Computed values

Nb<sub>7</sub>B<sub>6</sub>C<sub>3</sub> (Cmmm), r2SCAN structure, axes a < c < b by LAK + Boltzmann transport with a constant relaxation time (remark: the same calculation in r2SCAN missed its lab check on Hall coefficients for a constant mean free path; so anisotropic that a polycrystal's value can lie far from the mean) → ordinary weak-field Hall coefficient at 295 K (negative if electron-like) (field along a) -9.57 ×10⁻¹⁰ m³/C, ordinary weak-field Hall coefficient at 295 K (negative if electron-like) (field along b) -9.31 ×10⁻¹⁰ m³/C, ordinary weak-field Hall coefficient at 295 K (negative if electron-like) (field along c) -5.27 ×10⁻¹⁰ m³/C, ordinary weak-field Hall coefficient at 295 K (negative if electron-like) (averaged over directions) -8.05 ×10⁻¹⁰ m³/C
SiO<sub>2</sub>(101) surface (α-cristobalite) bearing 4.9 OH/nm² as single silanols, reaction O-H* + Hf(NEtMe)4 → O-Hf(NEtMe)3* + HNEtMe (first ligand exchange), 1.63 nm² cell by RPBE//r2SCAN+rVV10 (remark: not checked against measurements; other bonds change too) → reaction energy (from the separated reactants to the separated products) -1.15 eV, reaction energy (from the separated reactants to the adsorbed products, before desorption) -0.60 eV, desorption energy of the gaseous product -0.55 eV